Within r2SCAN+rVV10, CsLiReBr6 (space group No. 163) is found to have an electron effective mass of 9.40 m₀. Sr3FeTiO7 (space group No. 107) was studied in DFT-HSE06, where its calculated spin-resolved band gap (one channel) equals 2.27 eV.